First-principles data

K3FeO4 (I4/mmm) / HSE03 / calculated band gap: 0.9 eV